## MgCp2 adsorbed on bare CoSi2(111), ending in a Si-Co-Si trilayer, adsorbed without dissociation, 0.91/nm²
r²SCAN+rVV10 results
remark: partly dissociated, with a bond stretched by over 18%
E<sub>def</sub>(surface): 0.34 eV
adsorbate deformation energy: 3.52 eV
interaction energy of the strained adsorbate and surface in the distortion/interaction analysis: -5.24 eV
nonlocal dispersion component of E<sub>ads</sub>: -0.77 eV

## acetic acid adsorbed on fluorinated α-Al2O3(0001), with 15.3 bridging F per nm², adsorbed without dissociation, 0.73/nm²
r²SCAN+rVV10 results
E<sub>def</sub>(surface): 0.01 eV
adsorbate deformation energy: 0.00 eV
interaction energy of the strained adsorbate and surface in the distortion/interaction analysis: -0.33 eV
nonlocal dispersion component of E<sub>ads</sub>: -0.20 eV

## ZnMe2 adsorbed on amorphous InGaZnO4 with 6.9 OH per nm², adsorbed without dissociation, 0.86/nm²
r²SCAN+rVV10 results
remark: one small patch, and a learned potential made the glass; the surface is metastable, as it has a lower form
E<sub>def</sub>(surface): 0.12 eV
adsorbate deformation energy: 0.20 eV
interaction energy of the strained adsorbate and surface in the distortion/interaction analysis: -1.34 eV
nonlocal dispersion component of E<sub>ads</sub>: -0.36 eV

## α-quartz SiO<sub>2</sub>(0001) (9.7 geminal silanols per nm²) with adsorbed SF<sub>4</sub>, adsorbed without dissociation, 0.70/nm²
r²SCAN+rVV10 results
E<sub>def</sub>(surface): 0.02 eV
adsorbate deformation energy: 0.01 eV
interaction energy of the strained adsorbate and surface in the distortion/interaction analysis: -0.39 eV
nonlocal dispersion component of E<sub>ads</sub>: -0.17 eV
ΔZPVE upon adsorption: 0.01 eV
highest normal-mode wavenumber of the adsorbate in the harmonic approximation: 858 cm⁻¹

## NH<sub>3</sub> on Si(100)-(2×1) with each dimer atom capped by a single H, adsorbed without dissociation, 0.85/nm²
r²SCAN+rVV10 results
E<sub>def</sub>(surface): 0.01 eV
adsorbate deformation energy: 0.00 eV
interaction energy of the strained adsorbate and surface in the distortion/interaction analysis: -0.27 eV
nonlocal dispersion component of E<sub>ads</sub>: -0.12 eV
ΔZPVE upon adsorption: 0.05 eV
highest normal-mode wavenumber of the adsorbate in the harmonic approximation: 3586 cm⁻¹

## MgCp2 adsorbed on bare Pt(111), adsorbed without dissociation, 0.94/nm²
r²SCAN+rVV10 results
remark: partly dissociated, with a bond stretched by over 18%
E<sub>def</sub>(surface): 0.29 eV
adsorbate deformation energy: 3.79 eV
interaction energy of the strained adsorbate and surface in the distortion/interaction analysis: -6.64 eV
nonlocal dispersion component of E<sub>ads</sub>: -0.94 eV

## clean beta-phase Si<sub>3</sub>N<sub>4</sub>(10-10) substrate after HfCl<sub>4</sub> adsorption, adsorbed without dissociation, 0.76/nm²
r²SCAN+rVV10 results
remark: partly dissociated, with a bond stretched by over 18%; at best metastable, as a reacted form is lower in r2SCAN+rVV10
E<sub>def</sub>(surface): 2.29 eV
adsorbate deformation energy: 4.18 eV
interaction energy of the strained adsorbate and surface in the distortion/interaction analysis: -8.41 eV
nonlocal dispersion component of E<sub>ads</sub>: -0.55 eV
ΔZPVE upon adsorption: 0.04 eV
highest normal-mode wavenumber of the adsorbate in the harmonic approximation: 494 cm⁻¹

## Sn(NMe2)4 adsorbed on fluorinated β-Ga2O3(010), with 2.9 terminal F and 8.7 bridging F per nm², adsorbed without dissociation, 0.73/nm²
r²SCAN+rVV10 results
remark: the surface is metastable, as it has a lower form
E<sub>def</sub>(surface): 1.81 eV
adsorbate deformation energy: 1.02 eV
interaction energy of the strained adsorbate and surface in the distortion/interaction analysis: -6.76 eV
nonlocal dispersion component of E<sub>ads</sub>: -0.97 eV

## N<sub>2</sub> adsorbed on the hydroxylated (110) surface of rutile SnO<sub>2</sub> carrying 4.7 terminal and 4.7 bridging OH per nm², adsorbed without dissociation, 0.78/nm²
r²SCAN+rVV10 results
E<sub>def</sub>(surface): 0.01 eV
adsorbate deformation energy: 0.00 eV
interaction energy of the strained adsorbate and surface in the distortion/interaction analysis: -0.16 eV
nonlocal dispersion component of E<sub>ads</sub>: -0.10 eV
ΔZPVE upon adsorption: 0.02 eV
highest normal-mode wavenumber of the adsorbate in the harmonic approximation: 2429 cm⁻¹

## MoF<sub>6</sub> adsorbed on AlN(0001) with NH<sub>2</sub> on 3/4 of the top Al atoms and NH<sub>3</sub> on the remaining 1/4, adsorbed without dissociation, 1.00/nm²
r²SCAN+rVV10 results
remark: the gap nearly closes, so it's sensitive to the cell and method; the slab has an unscreened polarization field
E<sub>def</sub>(surface): 0.08 eV
adsorbate deformation energy: 0.08 eV
interaction energy of the strained adsorbate and surface in the distortion/interaction analysis: -0.71 eV
nonlocal dispersion component of E<sub>ads</sub>: -0.22 eV

## SiCl4 adsorbed on fluorinated MgO(111), with 13.1 bridging F per nm², adsorbed without dissociation, 1.09/nm²
r²SCAN+rVV10 results
E<sub>def</sub>(surface): 0.00 eV
adsorbate deformation energy: 0.00 eV
interaction energy of the strained adsorbate and surface in the distortion/interaction analysis: -0.34 eV
nonlocal dispersion component of E<sub>ads</sub>: -0.26 eV
ΔZPVE upon adsorption: 0.01 eV
highest normal-mode wavenumber of the adsorbate in the harmonic approximation: 617 cm⁻¹

## C<sub>2</sub>H<sub>6</sub> on a TiN(111) slab whose next N layer is fully exchanged for O, adsorbed without dissociation, 1.08/nm²
r²SCAN+rVV10 results
remark: an idealized termination
E<sub>def</sub>(surface): 0.00 eV
adsorbate deformation energy: 0.00 eV
interaction energy of the strained adsorbate and surface in the distortion/interaction analysis: -0.21 eV
nonlocal dispersion component of E<sub>ads</sub>: -0.17 eV

## atomic H adsorbed on θ-TaN(0001), with a full layer of NH in the places of the next N, coverage of 1.12 nm⁻²
r²SCAN+rVV10 results
remark: an idealized termination
E<sub>def</sub>(surface): 0.14 eV
interaction energy of the strained adsorbate and surface in the distortion/interaction analysis: -2.60 eV
nonlocal dispersion component of E<sub>ads</sub>: -0.05 eV
ΔZPVE upon adsorption: 0.32 eV
highest normal-mode wavenumber of the adsorbate in the harmonic approximation: 2138 cm⁻¹

## HNiPr<sub>2</sub> adsorbate on the clean (111) surface of copper, adsorbed without dissociation, 1.14/nm²
r²SCAN+rVV10 results
E<sub>def</sub>(surface): 0.13 eV
adsorbate deformation energy: 0.20 eV
interaction energy of the strained adsorbate and surface in the distortion/interaction analysis: -1.41 eV
nonlocal dispersion component of E<sub>ads</sub>: -0.60 eV

## acetic acid adsorbed on bare RuAl(110), coverage 1.00 per nm², intact
r²SCAN+rVV10 results
E<sub>def</sub>(surface): 0.20 eV
adsorbate deformation energy: 2.05 eV
interaction energy of the strained adsorbate and surface in the distortion/interaction analysis: -3.32 eV
nonlocal dispersion component of E<sub>ads</sub>: -0.37 eV

## SF6 adsorbed on bare monoclinic ZrO2(-111), coverage 0.75 per nm², intact
r²SCAN+rVV10 results
E<sub>def</sub>(surface): 0.02 eV
adsorbate deformation energy: 0.02 eV
interaction energy of the strained adsorbate and surface in the distortion/interaction analysis: -0.48 eV
nonlocal dispersion component of E<sub>ads</sub>: -0.28 eV

## CF<sub>2</sub> on the hydroxylated (111) surface of cubic bixbyite Y<sub>2</sub>O<sub>3</sub>, 3.1 bridging OH nm⁻², adsorbed without dissociation, 0.52/nm²
r²SCAN+rVV10 results
remark: at best metastable, as a reacted form is lower in r2SCAN+rVV10
E<sub>def</sub>(surface): 0.83 eV
adsorbate deformation energy: 1.06 eV
interaction energy of the strained adsorbate and surface in the distortion/interaction analysis: -4.37 eV
nonlocal dispersion component of E<sub>ads</sub>: -0.20 eV
ΔZPVE upon adsorption: 0.06 eV
highest normal-mode wavenumber of the adsorbate in the harmonic approximation: 1144 cm⁻¹

## NH3 adsorbed on bare NiSi(010), in the setting Pnma, whose b is the shortest axis, coverage 0.89 per nm², intact
r²SCAN+rVV10 results
remark: the thin slab distorts; the surface is metastable, as it has a lower form
E<sub>def</sub>(surface): 0.04 eV
adsorbate deformation energy: 0.02 eV
interaction energy of the strained adsorbate and surface in the distortion/interaction analysis: -1.37 eV
nonlocal dispersion component of E<sub>ads</sub>: -0.17 eV
ΔZPVE upon adsorption: 0.12 eV
highest normal-mode wavenumber of the adsorbate in the harmonic approximation: 3501 cm⁻¹

## HCOOH on the mono-H-terminated diamond(100)-(2×1) surface, one H per dimer atom, adsorbed without dissociation, 0.99/nm²
r²SCAN+rVV10 results
E<sub>def</sub>(surface): 0.01 eV
adsorbate deformation energy: 0.00 eV
interaction energy of the strained adsorbate and surface in the distortion/interaction analysis: -0.28 eV
nonlocal dispersion component of E<sub>ads</sub>: -0.15 eV
ΔZPVE upon adsorption: 0.01 eV
highest normal-mode wavenumber of the adsorbate in the harmonic approximation: 3640 cm⁻¹

## Sn(NMe2)4 adsorbed on bare Co(0001), adsorbed without dissociation, 0.68/nm²
r²SCAN+rVV10 results
remark: at best metastable, as a reacted form is lower in r2SCAN+rVV10
E<sub>def</sub>(surface): 0.58 eV
adsorbate deformation energy: 1.58 eV
interaction energy of the strained adsorbate and surface in the distortion/interaction analysis: -4.63 eV
nonlocal dispersion component of E<sub>ads</sub>: -1.29 eV

## Ti(OMe)4 adsorbed on bare Ir(111), adsorbed without dissociation, 0.98/nm²
r²SCAN+rVV10 results
E<sub>def</sub>(surface): 0.27 eV
adsorbate deformation energy: 2.75 eV
interaction energy of the strained adsorbate and surface in the distortion/interaction analysis: -5.59 eV
nonlocal dispersion component of E<sub>ads</sub>: -1.06 eV

## H<sub>2</sub>S on bare C-type (bixbyite) In<sub>2</sub>O<sub>3</sub>(111), adsorbed without dissociation, 0.56/nm²
r²SCAN+rVV10 results
remark: at best metastable, as a reacted form is lower in r2SCAN+rVV10
E<sub>def</sub>(surface): 0.06 eV
adsorbate deformation energy: 0.00 eV
interaction energy of the strained adsorbate and surface in the distortion/interaction analysis: -0.77 eV
nonlocal dispersion component of E<sub>ads</sub>: -0.16 eV
ΔZPVE upon adsorption: 0.06 eV
highest normal-mode wavenumber of the adsorbate in the harmonic approximation: 2619 cm⁻¹

## H<sub>2</sub>O on clean TaC(100), adsorbed without dissociation, 0.78/nm²
r²SCAN+rVV10 results
E<sub>def</sub>(surface): 0.06 eV
adsorbate deformation energy: 0.00 eV
interaction energy of the strained adsorbate and surface in the distortion/interaction analysis: -0.91 eV
nonlocal dispersion component of E<sub>ads</sub>: -0.14 eV
ΔZPVE upon adsorption: 0.09 eV
highest normal-mode wavenumber of the adsorbate in the harmonic approximation: 3764 cm⁻¹

## hexafluorobutadiene adsorbed on fluorinated monoclinic HfO2(001), with 7.6 bridging F per nm², adsorbed without dissociation, 0.95/nm²
r²SCAN+rVV10 results
remark: one of several forms of this termination; the surface is metastable, as it has a lower form; at best metastable, as a reacted form is lower in r2SCAN+rVV10
E<sub>def</sub>(surface): 1.72 eV
adsorbate deformation energy: 4.21 eV
interaction energy of the strained adsorbate and surface in the distortion/interaction analysis: -6.82 eV
nonlocal dispersion component of E<sub>ads</sub>: -0.58 eV